Computed values

1. orthorhombic zirconium diphosphide in Pnma, hole carriers: HSE06 with spin–orbit coupling Seebeck coefficient (1e+20 cm⁻³ doping, 600 K) -4 uV/K
2. monoclinic Na<sub>3</sub>Ag<sub>2</sub>IrO<sub>6</sub> in C2/m, 193Ir Mössbauer resonance: r2SCAN quadrupole splitting ΔE<sub>Q</sub> of Ir 0.31 mm/s, EFG V<sub>zz</sub> (Ir) 1.99 ×10²¹ V/m², EFG asymmetry parameter η at the Ir site 0.11
3. tetragonal Fe<sub>6</sub>Zn<sub>2</sub>C in P4/mmm: r²SCAN with spin–orbit coupling anisotropy constant K 1.16 MJ/m³, magnetic anisotropy energy (MAE) 0.12 meV per magnetic atom, anisotropy field B<sub>a</sub> 1.8 T, magnetic hardness parameter κ 0.73, theoretical maximum energy product 547 kJ/m³
4. LaC2 on InAlAs2(001): r²SCAN with HSE06 band edges (remark: this method failed its lab check) electron barrier height 0.37 eV, hole barrier height 0.99 eV
5. SiGe(001) contacted by EuSi<sub>2</sub>: r2SCAN interfacial energy per unit area (γ<sub>int</sub>) 0.89 J/m²
6. trigonal Y<sub>2</sub>Pd<sub>3</sub>PtIn<sub>2</sub> in P3m1: r2SCAN EFG V<sub>zz</sub> (Pt) -3.55 ×10²¹ V/m², EFG asymmetry parameter η at the Pt site 0.00
7. rhombohedral Ca<sub>2</sub>LaNi<sub>3</sub>Pt<sub>6</sub> in R-3m: r²SCAN with spin–orbit coupling anisotropy constant K 0.85 MJ/m³, magnetic anisotropy energy (MAE) 0.37 meV per magnetic atom
8. o-zirconium(IV) nitride, vanadium substitutional on Zr, Wyckoff position 4c at (0.07, 0.25, 0.12): r²SCAN with HSE06 band edges (-1/0) defect level below the bottom of the conduction band 0.27 eV
9. orthorhombic Y<sub>3</sub>AlC<sub>3</sub> in Pmma, hole carriers: r²SCAN with spin–orbit coupling (remark: The undoped crystal's own electrons and holes change the coefficient by 10 μV/K or more up to 10²¹ per cm³ at 300 K, up to 10²¹ at 600 K and up to 10²¹ at 900 K, and the second set's often at heavier doping and lower temperature too. Those values, of which some even have their sign reversed, hang on the overlap, and on giving electrons and holes the same relaxation time. r2SCAN can close a real gap. HSE06 gives these bands no gap) Seebeck coefficient (1e+20 cm⁻³ doping, 900 K) -3 uV/K
10. cubic PbS(100)/tetragonal CdSnP<sub>2</sub>(100) heterojunction: r²SCAN+rVV10 with HSE06 band edges (remark: this method missed its lab check) ΔE<sub>c</sub> (film relative to the substrate) 0.39 eV
11. monoclinic Tl<sub>2</sub>CeNp<sub>2</sub>Se<sub>6</sub> in C2/m: HSE06 computed E<sub>g</sub> 1.29 eV
12. tetragonal Fe<sub>2</sub>GaAl in P4/mmm: r2SCAN density of states at the Fermi level 0.20 per eV per atom
13. orthorhombic Co<sub>4</sub>Pd<sub>2</sub>Pt in Cmmm: r²SCAN with spin–orbit coupling Pt orbital magnetic moment (spin quantization axis along a) 0.095 Bohr magnetons, orbital moment μ<sub>L</sub> of Pd for spins parallel to the c axis 0.029 Bohr magnetons, orbital moment μ<sub>L</sub> of Pt for spins parallel to the c axis 0.096 Bohr magnetons
14. cubic PbS(111)/rhombohedral MoS<sub>2</sub>(0001) heterojunction: r²SCAN+rVV10 with HSE06 band edges (remark: this method missed its lab check) ΔE<sub>c</sub> (film relative to the substrate) 0.02 eV
15. triclinic NH<sub>4</sub>CoCl<sub>3</sub> in P1: r²SCAN+U+rVV10 magnetization M 0.00 Bohr magnetons per atom
16. BaTiIrO6 in #149: r2SCAN √⟨u_c²⟩ of O at 298 K 0.104 angstrom, root mean square atomic displacement (O, ⊥ c, 298 K) 0.099 angstrom
17. CoNi2AuN in #123: r²SCAN with spin–orbit coupling orbital moment μ<sub>L</sub> of Au for spins parallel to the c axis 0.021 Bohr magnetons, Co orbital magnetic moment (spin quantization axis along a) 0.034 Bohr magnetons
18. rhombohedral NiPtTe<sub>3</sub> in R-3m: r²SCAN+rVV10 EFG V<sub>zz</sub> (Pt) 9.75 ×10²¹ V/m², EFG asymmetry parameter η at the Pt site 0.00
19. rhombohedral CdGaSbTe in R3m: r²SCAN+rVV10 √⟨u_c²⟩ of Cd at 298 K 0.137 angstrom, root mean square atomic displacement (Cd, ⊥ c, 298 K) 0.158 angstrom, √⟨u_c²⟩ of Ga at 298 K 0.129 angstrom, root mean square atomic displacement (Ga, ⊥ c, 298 K) 0.119 angstrom, √⟨u_c²⟩ of Sb at 298 K 0.120 angstrom, root mean square atomic displacement (Sb, ⊥ c, 298 K) 0.113 angstrom
20. pyrite-type platinum diphosphide in Pa-3, interstitial H atom (H<sub>i</sub>): HSE06 (-1/+1) defect level above the top of the valence band 0.90 eV, (-1/+1) defect level below the bottom of the conduction band 0.78 eV
21. Ni2Pt in Cmcm: r²SCAN with spin–orbit coupling m<sub>orb</sub>(Pt) for M ∥ b 0.110 Bohr magnetons, orbital moment μ<sub>L</sub> of Pt for spins parallel to the c axis 0.118 Bohr magnetons
22. I-42d SiO2(110) on P63mc ZnS(0001)A [4H polytype]: r²SCAN+rVV10 work of separation 0.84 J/m², interface dipole barrier 0.74 eV
23. orthorhombic AuZn<sub>2</sub> in Cmcm, 197Au Mössbauer resonance: r2SCAN quadrupole splitting ΔE<sub>Q</sub> of Au -1.23 mm/s, EFG V<sub>zz</sub> (Au) -11.2 ×10²¹ V/m², EFG asymmetry parameter η at the Au site 0.43
24. monoclinic Sr<sub>2</sub>Pt<sub>2</sub>Zn<sub>3</sub> in C2/m: r2SCAN EFG V<sub>zz</sub> (Pt) 25.7 ×10²¹ V/m², EFG asymmetry parameter η at the Pt site 0.67